Simulation summary

GeNi2SiYb in I4mm, tetragonal, +4.5% shear, axes [100] and [001] by PBE → strain energy E_s 5.133 meV per atom, shear stress component 2.334 GPa
GeMoSi in I4mm, tetragonal, under uniaxial strain of -1.5% in the [001] direction by MACE-MPA-0 (machine-learned potential) → strain energy E_s 3.588 meV per atom, σ_uniaxial (tensile > 0) -5.332 GPa